crystal	system	theory	remark	result
hydroxyl-covered anatase TiO2(001) with a terminal OH density of 4.7 × 10¹⁴ cm⁻²	surface Ti atom (bonded to 6 O; 1.5 Å below the adsorbate-free surface's top heavy atom) beside intact adsorbed HfI4, at a coverage of 0.78/nm²	r2SCAN on r2SCAN+rVV10 geometries	the real surface's full reconstruction is left out; less sure, as electrons probably drifted into a level that the hole pulls down	Bader charge of Ti (with the core hole, counting its charge) 2.08 e
clean TiN(100) surface	surface Ti atom (bonded to 5 N, and to Cl of the adsorbate; 0.1 Å above the adsorbate-free surface's top heavy atom; one of 2 alike) beside the adsorbed product of the step TiCl3* → TiCl2* + Cl* (earlier: TiCl4 dissociates at its bond to Cl), at a coverage of 0.86/nm²	r2SCAN on r2SCAN+rVV10 geometries	the product may have lower forms	Bader charge of Ti (ground state) 1.94 e; Bader charge of Ti (with the core hole, counting its charge) 1.56 e